DFT results

gaseous CuCp(NCMe), name: (acetonitrile)(cyclopentadienyl)copper by ωB97M-V//ωB97X-D3(BJ) (remark: not checked against measurements; the ion may have a lower form) → adiabatic electron affinity including structural rearrangement of the anion 0.17 eV